| formula | system | method | remark | result |
|---|---|---|---|---|
| the reaction cyclo[C(C(CH)(CH3))CHCHC(CH3)(O)CHCH]* + O* → cyclo[C(C(CH)(CH3))CCHC(CH3)(O)CHCH]* + OH* on Ru(10-11) | - | r2SCAN+rVV10//rev-vdW-DF2 | not checked against measurements | energy change of the surface reaction, each species adsorbed on its own 0.11 eV |
| bare Mo(110) slab | reaction MoCl5 → MoCl4* + Cl* at a full inhibitor layer of methanethiol (bound by MeSH → CH3S* + ½ H2; 7.8 per nm²), 1.54 nm² cell | rev-vdW-DF2//r2SCAN+rVV10 | not checked against measurements; a product has no bond to the surface, and might desorb | ΔEr for forming the adsorbed products from the non-interacting reactants -0.95 eV |